First-principles data

## (111)B-oriented GaAs with a clean 2×2 surface, neutral Bi atom on As's site, 1.66 nm² simulation cell
HSE06-D3(BJ)//r²SCAN+rVV10 results
remark: r2SCAN+rVV10 missed its lab check
energy of segregation from the 5th atomic layer into an adatom's place (negative when favoured): -1.10 eV
segregation energy E(adatom-bearing top-layer site) − E(atomic layer 5): -0.25 eV
ΔE_seg, 5th atomic layer → threefold outermost-layer site (< 0 if favourable): -0.62 eV
energy of segregation to atomic layer 3 from atomic layer 5 (negative values favor segregation): -0.06 eV